Computed values

crystal & symmetry & system & functional & remark & result \\
\hline
cesium lithium silver fluoride (Cs$_2$LiAg$_3$F$_6$) & C2 & lattice parameters set to Cs$_2$Na$_3$LiF$_6$ values & DFT-r2SCAN & - & ⟨d$_{NN}$⟩ 2.188 Å; average distance from the Ag site to its 5 nearest neighbors 2.336 Å \\
YNiSi & P-6m2 & on the lattice of YAuSi & DFT-PBEsol & - & ⟨d$_{NN}$⟩ 2.677 Å; average distance from the Ni site to its 3 nearest neighbors 2.468 Å \\
LaYGaZn & F-43m & on the lattice of LaYGaAl & DFT-r2SCAN & - & ⟨d$_{NN}$⟩ 3.196 Å; average distance from the Zn site to its 8 nearest neighbors 3.196 Å \\
Ga$_5$As$_4$Sb & I$\bar{4}$m2 & lattice parameters set to Al$_5$As$_4$Sb values & DFT-r2SCAN & - & ⟨d$_{NN}$⟩ 2.490 Å; average distance from the Ga site to its 4 nearest neighbors 2.503 Å \\
V$_5$Pd intermetallic & Cmmm & -2.25% uniaxial deformation along [001], cell otherwise fixed & DFT-r2SCAN & - & ⟨d$_{NN}$⟩ 2.478 Å; minimum first-shell distance around V 2.438 Å; first-shell V bond distance (max.) 3.083 Å \\
CdHgZnSe3 & Pmm2 & on the lattice of CdHgZnS3 & DFT-r2SCAN & - & ⟨d$_{NN}$⟩ 2.414 Å; average distance from the Se site to its 4 nearest neighbors 2.483 Å \\
silver thallium selenide (AgTlSe) & Pnma & lattice parameters set to AgTlTe values & DFT-r2SCAN & - & ⟨d$_{NN}$⟩ 2.927 Å; average distance from the Se site to its 4 nearest neighbors 2.918 Å \\
yttrium palladium tin silicide (Y$_2$Pd$_4$SnSi$_3$) & Amm2 & lattice parameters set to Y$_2$Mn$_4$SnSi$_3$ values & DFT-r2SCAN & - & ⟨d$_{NN}$⟩ 2.509 Å; average distance from the Pd site to its 6 nearest neighbors 2.568 Å \\
scandium zirconium oxide (Sc$_4$ZrO$_4$) & I4/m & lattice parameters set to Sc$_4$ZrN$_4$ values & DFT-r2SCAN & - & ⟨d$_{NN}$⟩ 2.240 Å; average distance from the O site to its 6 nearest neighbors 2.264 Å \\
HfTiMnNi & P4mm & on the lattice of HfTiMnRh & DFT-r2SCAN & - & ⟨d$_{NN}$⟩ 2.653 Å; average distance from the Ni site to its 14 nearest neighbors 2.890 Å \\
Ti$_2$CrMn$_2$Fe intermetallic & C2/m & lattice parameters set to Zr$_2$CrMn$_2$Fe values & DFT-r2SCAN & doubtful & ⟨d$_{NN}$⟩ 2.664 Å; average distance from the Ti site to its 16 nearest neighbors 3.043 Å \\
rhombohedral BaTiO3 & R3m & +3% biaxial strain in the (10-10) plane, other dimensions held & DFT-r2SCAN & - & ⟨d$_{NN}$⟩ 2.046 Å; minimum first-shell distance around Ba 2.780 Å; first-shell Ba bond distance (max.) 3.032 Å \\
magnesium cadmium antimonide (MgCd$_2$Sb$_2$) & P$\bar{3}$m1 & lattice parameters set to MgCd$_2$As$_2$ values & DFT-r2SCAN & - & ⟨d$_{NN}$⟩ 2.798 Å; average distance from the Sb site to its 7 nearest neighbors 2.828 Å \\
Ag$_2$ZnSiS$_4$ & I$\bar{4}$ & +1.6% uniaxial deformation along [110], cell otherwise fixed & DFT-HSE06 & - & ⟨d$_{NN}$⟩ 2.280 Å; minimum first-shell distance around Ag 2.567 Å; first-shell Ag bond distance (max.) 2.641 Å \\
copper niobium oxide (CuNbO$_3$) & C2/m & (001) plane strained biaxially by +2%, remaining dimensions unchanged & DFT-HSE06 & - & ⟨d$_{NN}$⟩ 1.849 Å; minimum first-shell distance around Nb 1.772 Å; first-shell Nb bond distance (max.) 2.198 Å \\
Fr2MoOI5 & I4mm & -4.5% uniaxial strain along [110], other dimensions held & DFT-HSE06 & not the ground state & ⟨d$_{NN}$⟩ 2.839 Å; minimum first-shell distance around Fr 4.067 Å; first-shell Fr bond distance (max.) 4.210 Å \\
lanthanum gallium aluminum arsenide (La$_2$Ga$_2$AlAs$_5$) & I$\bar{4}$m2 & lattice parameters set to In$_2$Ga$_2$AlAs$_5$ values & DFT-r2SCAN & - & ⟨d$_{NN}$⟩ 2.464 Å; average distance from the La site to its 4 nearest neighbors 2.778 Å \\
wurtzite CdS & - & +2% uniaxial deformation along [0001], cell otherwise fixed & DFT-r2SCAN & - & ⟨d$_{NN}$⟩ 2.560 Å; minimum first-shell distance around S 2.560 Å; first-shell S bond distance (max.) 2.572 Å \\
iridium germanide (IrGe) & P2$_1$3 & lattice parameters set to CoGe values & DFT-r2SCAN & - & ⟨d$_{NN}$⟩ 2.423 Å; average distance from the Ir site to its 13 nearest neighbors 2.631 Å \\
Be$_5$Cu intermetallic & F$\bar{4}$3m & lattice parameters set to Be$_5$Pd values & DFT-r2SCAN & - & ⟨d$_{NN}$⟩ 2.234 Å; average distance from the Cu site to its 16 nearest neighbors 2.505 Å \\
ZrTaNb intermetallic & I4mm & lattice parameters set to TiTaNb values & DFT-PBEsol & - & ⟨d$_{NN}$⟩ 2.764 Å; average distance from the Zr site to its 14 nearest neighbors 3.019 Å \\
francium silver bromide (FrAg$_4$Br$_5$) & Immm & lattice parameters set to FrK$_4$Br$_5$ values & DFT-PBEsol & - & ⟨d$_{NN}$⟩ 2.733 Å; average distance from the Ag site to its 6 nearest neighbors 3.200 Å \\
potassium indium bromide (K$_3$InBr$_4$) & I4/mmm & (001) plane strained biaxially by +3.6%, remaining dimensions unchanged & DFT-r2SCAN & - & ⟨d$_{NN}$⟩ 3.310 Å; minimum first-shell distance around In 3.320 Å; first-shell In bond distance (max.) 3.423 Å \\
2H-WSe2 & P63/mmc & +3.6% shear strain between [11-20] and [1-100] & HSE06+D3 & - & ⟨d$_{NN}$⟩ 2.501 Å; minimum first-shell distance around Se 2.501 Å; first-shell Se bond distance (max.) 2.528 Å \\